DFT results

crystal & symmetry & case & theory & remark & surface formation energy [J/m^2] & experimental value \\
\hline
fluorite CdF2 & Fm-3m & (111) surface, 12.7 Å film & PBEsol+D3(BJ) & doubtful: it includes the strain energy of another functional's geometry & 0.65 & - \\
Ni & Fm-3m & (111) surface, 10.0 Å film & LDA & doubtful: it includes the strain energy of another functional's geometry & 2.61 & Ni (Fm-3m): mean surface energy = 1.82 J/m² \\
MgO$_{2}$ & R$\bar{3}$m & (11$\bar{2}$0) facet, 6.3 Å thick film & PBEsol & - & 1.47 & - \\
Mo & Im-3m & (111) surface, 7.2 Å film & PBE & doubtful: it includes the strain energy of another functional's geometry & 3.10 & Mo (bcc, Im-3m): mean surface energy = 2.2 J/m² \\
PbPd$_{2}$Y$_{2}$ & P4/mbm & (100) facet, 3.9 Å thick film & PBEsol & - & 1.35 & - \\
B2 FeRh & Pm$\bar{3}$m & (110) facet, 12.6 Å thick film & PET-OMat-S (machine-learned potential) & - & 1.92 & - \\
Ga$_{2}$Ni$_{3}$Sb$_{2}$ & C2/m & (110) facet, 3.6 Å thick film & MACE-MPA-0 (machine-learned potential) & - & 0.70 & - \\
Sr2ZrTiO6 & I4/m & (100) surface, 8.4 Å film & PBEsol & - & 1.13 & - \\
GeSiW & P4/mmm & (110) facet, 6.9 Å thick film & PBEsol & - & 2.20 & - \\
PTa & P$\bar{6}$m2 & (11$\bar{2}$0) facet, 10.0 Å thick film & MACE-MPA-0 (machine-learned potential) & - & 2.01 & - \\
ordered Al$_{0.5}$Ga$_{0.5}$As & P$\bar{4}$m2 & (100) facet, 18.3 Å thick film & PET-OMAD-S (machine-learned potential) & - & 0.71 & - \\
collapsed tetragonal As$_{2}$CaFe$_{2}$ & - & (101) facet, 7.3 Å thick film & PBE & doubtful: it includes the strain energy of another functional's geometry & 1.53 & - \\